RPBE//rev-vdW-DF2 run on the reaction Ru(PhEt)(chd)* → Ru(cyclo[CH2CHCHCHCHCH])(PhEt)* + H* on Ru(0001) precovered with 10.1 H per nm², 1.59 nm² cell, PhEt: ethylbenzene, chd: 1,3-cyclohexadiene (remark: the search may have missed a lower arrangement of the layer; any barrier to entering the layer is left out) finished: energy of the activated complex relative to the reactant in the gas phase = 1.48 eV
rev-vdW-DF2 run on reaction Rh(C2H4)2(Cp)* → Rh(C2H4)(Cp)* + C2H4* on Rh(111) precovered with 1.3 (Cp) per nm², A = 1.57 nm² (remark: this method missed its lab check on clean surfaces' barriers; any barrier to entering the layer is left out) finished: energy of the activated complex relative to the reactant in the gas phase = -0.03 eV
rev-vdW-DF2 run on the reaction CH3OH* → CH3O* + H* on Mo(110) precovered with 10.7 F per nm², 1.12 nm² cell (remark: this method missed its lab check on clean surfaces' barriers; the layer has a lower arrangement that the search missed; the barrier may be too high, as the path starts above the reactants' lowest state; counts from the reactant's rearranged layer; the top may be too high, as its layer is in a higher form than the reactant's; any barrier to entering the layer is left out) finished: energy of the activated complex relative to the reactant in the gas phase = -0.28 eV
RPBE//rev-vdW-DF2 run on decomposition of chemisorbed or physisorbed CH3CH2CH3 to surface-bound CH3CH2CH2 and H on Al/Rh-terminated RhAl(110) finished: energy of the activated complex relative to the reactant in the gas phase = 1.26 eV
RPBE//rev-vdW-DF2 run on reaction I2* → 2 I* on Ni-terminated δ-Ni2Si(100) (axes b < a < c) (remark: the saddle is mainly another motion than the bond's breaking; a reactant or product has no intact minimum) finished: energy of the activated complex relative to the reactant in the gas phase = -0.90 eV
RPBE//rev-vdW-DF2 run on Al–Cl bond scission in Al(Me-amd)Cl2* yielding Al(Me-amd)Cl* + Cl* on the Al/Sc termination of Al3Sc(111), Me-amd: N,N'-dimethylacetamidinate (remark: an earlier saddle may be higher; the top lies below the separated reactants or products) finished: energy of the activated complex relative to the reactant in the gas phase = 0.00 eV
rev-vdW-DF2 run on reaction Ir(MeCp)(chd)* → Ir(cyclo[CH2CHCHCHCHCH])(MeCp)* + H* on Ir(111) precovered with 7.4 O per nm², 1.61 nm² cell, chd: 1,3-cyclohexadiene (remark: this method missed its lab check on clean surfaces' barriers; any barrier to entering the layer is left out) finished: energy of the activated complex relative to the reactant in the gas phase = -0.78 eV
r2SCAN+rVV10//rev-vdW-DF2 run on reaction Al(hfac)I2* → AlI2* + hfac* on Al-terminated θ-CuAl2(001), hfac: hexafluoroacetylacetonate (remark: the same calculation in rev-vdW-DF2 missed its lab check) finished: energy of the activated complex relative to the reactant in the gas phase = -2.26 eV
RPBE//rev-vdW-DF2 run on dissociation of adsorbed SiF3CH3 into adsorbed SiF2CH3 and adsorbed F on the Ru/Si-terminated (110) surface of CsCl-type RuSi finished: energy of the activated complex relative to the reactant in the gas phase = 1.69 eV
r2SCAN+rVV10//rev-vdW-DF2 run on decomposition of chemisorbed or physisorbed AlClI2 to surface-bound AlI2 and Cl on Al/Ni-terminated NiAl(110) (remark: the same calculation in rev-vdW-DF2 missed its lab check) finished: energy of the activated complex relative to the reactant in the gas phase = -1.63 eV
RPBE//rev-vdW-DF2 run on surface decomposition of SiBrCl3* to SiCl3* + Br* on the Si termination of tetragonal-phase WSi2(112) finished: energy of the activated complex relative to the reactant in the gas phase = 0.87 eV
r2SCAN+rVV10//rev-vdW-DF2 run on the reaction SiHCl3* → SiCl3* + H* on Si-terminated tetragonal MoSi2(112) precovered with 12.1 O per nm², 1.24 nm² cell (remark: the same calculation in rev-vdW-DF2 missed its lab check on clean surfaces' barriers; the layer has a lower arrangement that the search missed; the surface itself rearranges; may include a further rebuilding of the surface; only an estimate, as no saddle converged) finished: energy of the activated complex relative to the reactant in the gas phase = 0.37 eV
RPBE//rev-vdW-DF2 run on TiBr4* → TiBr3* + Br* on Si-terminated C54-TiSi2(111) with 10.3 Cl/nm² preadsorbed, A = 1.36 nm² (remark: the layer has a lower arrangement that the search missed; the saddle has no imaginary mode on a rigid slab; the surface itself rearranges; counts from the reactant's rearranged layer; the top may be too high, as its layer is in a higher form than the reactant's; may include a further rebuilding of the surface) finished: energy of the activated complex relative to the reactant in the gas phase = 2.07 eV
rev-vdW-DF2 run on bond-scission step SiCl3N(C(CH3)(NCH(CH3)2))(CH(CH3)2)(ad) → Cl(ad) + SiCl2N(C(CH3)(NCH(CH3)2))(CH(CH3)2)(ad) on the Si-terminated (111) facet of CoSi2 (remark: this method missed its lab check) finished: energy of the activated complex relative to the reactant in the gas phase = 0.75 eV
RPBE//rev-vdW-DF2 run on reaction Al(CH3)2(Cp)* → Al(CH3)2* + (Cp)* on Al-terminated Al3Ti(110) (remark: a reactant or product has no intact minimum) finished: energy of the activated complex relative to the reactant in the gas phase = 0.63 eV
RPBE//rev-vdW-DF2 run on surface reaction SiCl2I2* → SiCl2I* + I* on the Si-terminated IrSi(011) surface (axes b < a < c) (remark: DFT didn't follow the whole path) finished: energy of the activated complex relative to the reactant in the gas phase = 0.48 eV